{"formula": "CsGe2SiAsP2", "sg": "No. 12", "xc": "r2SCAN+rVV10", "mass density [g/cm³]": 4.06, "energy relative to the most stable decomposition products [meV atom⁻¹]": 44, "cohesive energy [eV atom⁻¹]": 3.70}
{"formula": "CoFe2", "sg": "No. 139", "xc": "r2SCAN", "mean formation energy of a set of vacancies [eV]": 2.22}
{"formula": "Al2Zn (0001) surface", "sg": "No. 164", "xc": "r2SCAN", "r²SCAN ΔE_ads(Cl) [eV]": -0.90}
{"formula": "CuTaWO6", "sg": "P-421m", "xc": "HSE06", "mean atomic volume [A^3/atom]": 12.0}
{"formula": "Zn3BeCa2P4 (22-1) surface", "sg": "No. 12", "xc": "r2SCAN", "surface energy [J m-2]": 0.54}
{"formula": "Cd26CuSe26At", "sg": "No. 216", "xc": "HSEsol", "net magnetic moment μ [Bohr magnetons per atom]": 0.00}
{"formula": "WAl2O6", "sg": "No. 60", "xc": "r2SCAN", "r2SCAN high-frequency relative permittivity": 4.53}
{"formula": "IrRhGe2 (100) surface", "sg": "No. 31", "xc": "r2SCAN", "vacuum work function [eV]": 4.71}
{"formula": "Zn6GaHfTiO4N5", "sg": "Cc", "case": "(010) surface", "xc": "r2SCAN", "remark": "on (010), C next to Hf, H to O", "r2SCAN dissociative adsorption energy of CH4 (adjacent fragments) [eV]": -0.46}
{"formula": "V2TiB4", "sg": "No. 71", "xc": "PBEsol", "shear modulus [GPa]": 253, "elastic modulus (E) [GPa]": 584}
{"formula": "GeSe2 (100) surface", "sg": "No. 14", "xc": "r2SCAN+D4", "surface energy [J m-2]": 0.11}
{"formula": "alpha-SnO", "sg": "P4/nmm", "xc": "r2SCAN+rVV10", "formation enthalpy [eV atom⁻¹]": -1.43, "experimental value": "formation enthalpy -285.8 kJ/mol, or -1.481 eV/atom (romarchite)"}
{"formula": "Y2Ca3Si3O12", "sg": "No. 142", "xc": "r2SCAN", "formation enthalpy [eV atom⁻¹]": -3.40}
{"formula": "Al2InBeAsSe4", "sg": "No. 1", "case": "substitutional nitrogen on the selenium site (NSe)", "xc": "the study of a defect (r2SCAN, against HSE06's band edges, with one trapped carrier's self-interaction removed)", "defect formation energy at mid-gap under the most favorable growth conditions [eV]": 2.02}
{"formula": "Cu2Ni4MoNa", "sg": "No. 119", "xc": "r2SCAN", "bulk modulus K [GPa]": 55}
{"formula": "ordered W0.5Mo0.5", "sg": "No. 67", "xc": "PBEsol", "shear modulus [GPa]": 142, "elastic modulus (E) [GPa]": 369}
{"formula": "Mg2CaAsP", "sg": "No. 62", "xc": "HSE06", "hole Fermi surface complexity factor (HSE06)": 3.3, "smallest eigenvalue of the HSE06 hole effective mass tensor [m_0]": 0.33, "HSE06 hole effective mass along the heaviest direction [m_0]": 4.66, "min[E_VB1(k) − E_VB2(k)] for the top two valence bands near the VBM (HSE06) [eV]": 0.00, "assured Nv*K* for holes (HSE06)": 3.3, "assured hole density-of-states effective mass (HSE06) [m_0]": 1.82}
{"formula": "Sc2AgZn", "sg": "Fm-3m", "case": "(331) surface", "xc": "r2SCAN", "surface energy [J m-2]": 1.43}
{"formula": "ZnBe3Te4", "sg": "I-42m", "xc": "r2SCAN+rVV10", "shear modulus [GPa]": 37, "elastic modulus (E) [GPa]": 92}
{"formula": "CoSn-type TlPt", "xc": "r2SCAN-L", "mean atomic volume [A^3/atom]": 22.6}
{"formula": "YThGe2", "sg": "Amm2", "xc": "r2SCAN", "calculated E_gap [eV]": 0.00}
{"formula": "In2Ni2La", "sg": "No. 12", "xc": "PBEsol", "net magnetic moment μ [Bohr magnetons per atom]": 0.00}
{"formula": "MgZnN2H4F2", "sg": "No. 4", "xc": "derived from HSE06, and from the study of self-trapping (r2SCAN, with the carrier's self-interaction removed), with any spin-orbit correction", "calculated energy gap, corrected for any spin-orbit coupling, minus the depth of the self-trapped hole (STH) state measured from the VBM [eV]": 2.43}
{"formula": "TlV3O8", "sg": "P21/m", "xc": "r2SCAN+rVV10", "mean surface energy of the equilibrium morphology [J m-2]": 0.42, "Wulff area fraction of the main facet family [%]": 34, "equilibrium crystal shape (ECS) flatness": 2.01, "elongation of the Wulff polyhedron": 1.01, "Wadell sphericity of the Wulff polyhedron": 0.85, "energy of formation for a particle 5 nanometres in size [eV atom⁻¹]": -2.319}
{"formula": "cubic La2O3", "xc": "HSE06", "calculated E_gap [eV]": 4.95, "experimental value": "La2O3 (C-form, Ia-3): optical gap 5.6 eV (film, onset of strong absorption, UV absorption edge)"}
{"formula": "Cu16CdGa15Se16S15I", "sg": "P1", "xc": "r2SCANh", "net magnetic moment μ [Bohr magnetons per atom]": 0.00}
{"formula": "MoTi2N4", "sg": "No. 65", "xc": "r2SCAN", "Wulff area fraction of the main facet family [%]": 64, "equilibrium crystal shape (ECS) flatness": 1.1, "Wadell sphericity of the Wulff polyhedron": 0.84}
{"formula": "ZrFe4P2", "sg": "P42/mnm", "xc": "r2SCAN", "mass density [g/cm³]": 6.98, "cohesive energy [eV atom⁻¹]": 5.07, "electronic density of states at the Fermi level N(EF) [per eV per atom]": 0.55}
{"formula": "Hf3TiN4", "sg": "R-3m", "case": "neutral N vacancy, N-rich", "xc": "r2SCAN", "formation energy [eV]": 3.31}
{"formula": "GaKSb4Si2Se12", "sg": "No. 112", "xc": "r2SCAN+rVV10", "energy relative to the most stable decomposition products [meV atom⁻¹]": 35}
{"formula": "SnZr18As9Te17", "sg": "No. 156", "xc": "r2SCAN", "bulk modulus K [GPa]": 29}
{"formula": "HfBi2", "sg": "Pnnm", "xc": "r2SCAN+rVV10", "bulk modulus K [GPa]": 80}